PBEsol gives the band of the symmetric Al-C stretch of CH3 bonded to Al (one mode per cell) at the reacting site after the step Hf-O-H* + AlMe3 → Hf-O-AlMe2* + CH4 (earlier: HfCl4 binds at O-H and loses Cl as HCl, then H2O replaces the grafted group's Cl with OH, releasing HCl (three times)) on α-cristobalite SiO2(101) with a single-silanol density of 4.9 nm⁻² (cell area 1.6 nm²) (remark: such values missed their lab check in r2SCAN+rVV10; the product may have lower forms) a harmonic frequency of 556 cm⁻¹.